DFT results

formula; symmetry; method; remark; alloy formation enthalpy from the C2 parent compounds GeSi2O6 and SnSi2O6 [meV/atom]
SnGeSi4O12; C2, No. 5; r²SCANh; doubtful: it includes the strain energy of another functional's geometry; 4.251